trigonal ordered CdS0.875Se0.125 [P3m1] by GGA-PBEsol => energy of formation -0.63 eV per atom
monoclinic ordered W0.5Mo0.5 [P21/m] by GGA-PBEsol => lattice constant a 2.721 Å, lattice constant b 4.454 Å, lattice constant c 5.210 Å, density 14.95 g/cm³, mean distance to the nearest neighbour 2.717 Å, β of the conventional cell 100.0 °
Pr2Ni2In [P4/mbm] by GGA-PBE (remark: 4f levels left out) => calculated gap between filled and empty bands at the mesh's k-points, which can be wider than the band gap (0 if under 0.1 eV) 0.00 eV
monoclinic ordered In0.25Ga0.5Al0.25As [Cm] by HSE06 hybrid DFT => calculated smallest direct gap 1.539 eV
MgPbO2 [P4mm] by revPBE => calculated smallest direct gap 2.514 eV
Hf2SiC [P4/mmm] by r2SCAN meta-GGA => elastic constant C33 354.3 GPa, elastic constant C44 80.30 GPa, Poisson's ratio (Hill average) 0.231, longitudinal speed of sound in a polycrystal 5.375 km/s, transverse speed of sound in a polycrystal 3.178 km/s, elastic Debye temperature 418.0 K
SbAsN2, free-standing 2D crystal, +1.5% biaxial strain in its plane by revPBE => calculated band gap 1.77 eV
rutile-type RuO2, -1% uniaxial strain along [001] by optB88-vdW (remark: without LO-TO splitting) => top optical phonon 695 cm⁻¹ [observed: unstrained RuO2 (rutile, P42/mnm): highest zone-centre phonon 716 cm⁻¹ (single crystal, B2g, highest of Raman-active modes only, Raman scattering)]
orthorhombic Hf4PdGe8 [Pmm2], at 5 GPa by GGA-PBEsol => lattice constant a 3.751 Å, lattice constant b 3.733 Å, lattice constant c 15.63 Å, density 10.63 g/cm³, mean distance to the nearest neighbour 2.583 Å, mean distance from the Hf site to its first shell of neighbours 2.936 Å
β-Ge3N4 [P63/m], +1% biaxial strain in the (0001) plane by GGA-PBEsol => energy relative to the unstrained cell 3.129 meV/atom, mean in-plane stress, positive in tension 3.993 GPa
trigonal CaZn2P2 [P-3m1], +1.5% biaxial strain in the (10-10) plane by WC => calculated smallest direct gap 0.939 eV
monoclinic Pt3S2Se4 [C2/m], -0.8% biaxial strain in the (001) plane by PBE+D3(BJ) => longest distance from S to its first shell of neighbours 2.406 Å, strain normal to the (001) plane 1.468 %
tetragonal Ba3ZrTi2O9 [P4/mmm], +1.5% shear strain between [110] and [001] by r2SCAN meta-GGA (remark: doubtful) => hole mass (harmonic mean over directions) 1.320 m_e
rhombohedral RhAgCu4 [R-3m] by r2SCAN meta-GGA (remark: doubtful: it includes the strain energy of another functional's geometry) => energy of formation 0.54 eV per atom
trigonal ordered Cd0.5Zn0.5O [P3m1], +2.25% biaxial strain in the (0001) plane by GGA-PBE (remark: without LO-TO splitting) => top optical phonon 490 cm⁻¹
NbSeSCl2, free-standing 2D crystal by GGA-PBE => ionization potential 5.21 eV